Computed values

We ran DFT (r2SCAN) on the (011) twin boundary of MnP-structure NiSi doped with C on an interstitial site (most stable interstitial site, one solute atom per 0.66 nm²) (remark: not checked against measurements) and found that its interstitial segregation energy with respect to bulk NiSi (negative if segregation is exothermic) is -0.66 eV.